DFT results

BiNi2O4 [Fd-3m, No. 227] was studied in r2SCAN+U, where its total magnetic moment per atom equals 0.45 Bohr magnetons per atom.

V2CoNiIr2Al2 [P-4m2] was studied in r2SCAN, where its total magnetic moment per atom equals 0.51 Bohr magnetons per atom.

Within r2SCAN, AgRuO3 [R-3, No. 148] is found to have a total magnetic moment per atom of 0.00 Bohr magnetons per atom.

Ti3PdZn4 [P4/mmm, No. 123] was studied in r2SCAN, where its total magnetic moment per atom equals 0.00 Bohr magnetons per atom.

Within r2SCAN, NbFeRh14 [P4/mmm, No. 123] is found to have a total magnetic moment per atom of 0.00 Bohr magnetons per atom.

Within r2SCAN, HgCrNpO6 [C2/c] is found to have a total magnetic moment per atom of 0.33 Bohr magnetons per atom.

Within r2SCAN, CuNb2O6 [P-1] is found to have a total magnetic moment per atom of 0.00 Bohr magnetons per atom.

Li7CoN4 [P42/nmc] was studied in r2SCAN, where its total magnetic moment per atom equals 0.00 Bohr magnetons per atom.

Ce4O3Cl4 [Pmm2, No. 25] was studied in r2SCAN+U, where its total magnetic moment per atom equals 0.18 Bohr magnetons per atom.

Na3MnH7 [Fmm2, No. 42] was studied in r2SCAN, where its total magnetic moment per atom equals 0.00 Bohr magnetons per atom.

Within r2SCAN, CoRh2Ir [I-4m2, No. 119] is found to have a total magnetic moment per atom of 0.70 Bohr magnetons per atom.

Within r2SCAN+rVV10, Y2Sc2BiSb [I4mm, No. 107] is found to have a total magnetic moment per atom of 0.48 Bohr magnetons per atom.

VFe5Si4 [P4/mmm, No. 123] was studied in r2SCAN, where its total magnetic moment per atom equals 0.05 Bohr magnetons per atom.

Within r2SCAN, NaMnVSe3 [P21/m, No. 11] is found to have a total magnetic moment per atom of 0.00 Bohr magnetons per atom.

Within r2SCAN+rVV10, KMnSbSe3 [P21/m, No. 11] is found to have a total magnetic moment per atom of 0.00 Bohr magnetons per atom.

6H-CsNiF3 was studied in r2SCAN+U, where its total magnetic moment per atom equals 0.13 Bohr magnetons per atom. Experimentally, CsNiF3 (phase not stated) has a saturation moment per atom of 0.12 μB (4.2 K, not the form ordering near 2.7 K).